First-principles data

HSE06 run on TaV2W3 (space group Amm2) finished: volume = 15.2 Å³/atom
GGA-PBEsol run on NiPSe (space group No. 31) finished: density of electronic states g(E) within roughly 0.2 eV on either side of the Fermi level = 0.540 states/eV per atom, G_VRH = 55.55 GPa, VRH Young's modulus = 146.0 GPa, Poisson's ratio (Hill) = 0.314, polycrystalline longitudinal sound velocity = 5.813 km/s, S-wave velocity of the polycrystalline material = 3.026 km/s
r²SCAN+SOC run on CsLiZnF₆ (space group No. 149) finished: volume = 16.4 Å³/atom
r²SCAN run on PdTe₅ (space group No. 10) finished: minimum first-shell distance around Te = 2.712 Å, maximum first-shell Te–neighbour separation r_max = 3.510 Å